Computed values

Task: estimate the HSE06 result for a (001) film of Rh4Pd (about 14 Å thick ({110} on the underlying cubic axes), with Co for the outermost Rh).
Answer: magnetization M 1.28 μB/atom

Q: What does HSE06 give for the (010) surface of Pd4Au3 in Immm (7.9 Å film) (remark: doubtful: it includes the strain energy of another functional's geometry)?
A: The surface formation energy is 1.34 J/m².

Q: What does PET-OMat-S (machine-learned potential) give for Pb replacing Sn (Pb$_{\mathrm{Sn}}$) in HfRh$_{6}$Sn in P4/mmm, tetragonal (1 in 4)?
A: The substitution energy E$_{sub}$ is 1.32 eV.

Q: What does r²SCAN+SOC give for a neutral interstitial Cu atom (Cu$_{\mathrm{i}}$) in CaLi$_{2}$Te$_{4}$Th in P2/m, monoclinic (32-atom cell, from the pure elements) (remark: doubtful: it includes the strain energy of another functional's geometry)?
A: The formation energy E$_{f}$ is 1.02 eV.

Q: What does HSE06 give for a CoPd(0001) slab in R-3m, rhombohedral (8.4 Å film)?
A: The calculated electronic band gap is 0.00 eV.
In experiments on bulk Pd0.5Co0.5 (alloy), the band gap is 0 eV (metallic, no gap).

Q: What does HSE06+D3 give for a neutral Se vacancy (site 3 of 3) in Sb4SSe3Te2 in Cm (30-atom cell) (remark: doubtful: the cells may differ in a second way, such as a distortion that only some of them made, so their differences needn't come from the stated change)?
A: The calculated widest gap in the density of states around E$_{F}$ is 0.525 eV and the calculated energy separation between the highest filled and lowest empty states is 0.525 eV.

Task: estimate the PBEsol result for an Al$_{2}$Ca$_{3}$Si$_{2}$(010) slab in Immm, orthorhombic (8.9 Å film).
Answer: work function Φ 3.33 eV

Q: What does r²SCAN+SOC give for a PPdSr(11-20) slab in P6$_{3}$/mmc, hexagonal (4.1 Å film)?
A: The work function Φ is 3.13 eV.

Task: estimate the r2SCAN result for a NTa$_{3}$Zn$_{2}$(001) slab in P4$_{1}$32, cubic (5.2 Å film).
Answer: E$_{vac}$ − E$_{CBM}$ 3.86 eV

Task: estimate the r²SCAN+SOC result for a neutral Pd vacancy (V$_{\mathrm{Pd}}$) (11-fold site) in AsPd$_{5}$Pt in P4/mmm, tetragonal (28-atom cell, from the pure elements) (remark: doubtful: it includes the strain energy of another functional's geometry).
Answer: formation energy E$_{f}$ 1.12 eV

Task: estimate the TM result for Sn substituting for V in gamma-VH2 in Fm-3m (1 in 16) (remark: doubtful: the result may owe much to the strain of another method's geometry).
Answer: electronic density of states near the Fermi level (within about 0.4 eV) 0.552 states/eV per atom, spin polarization near the Fermi level 11.28 %, net spin magnetic moment per cell 10.56 μB and max. atomic spin moment m$_{s}$ 1.178 μB

Q: What does PBEsol give for CCr$_{2}$Cu in Pmmn, orthorhombic (remark: doubtful: the average over energy may be far from the value at the Fermi level itself, and can even change the other way)?
A: The electronic density of states near the Fermi level (within about 0.4 eV) is 0.898 states/eV per atom.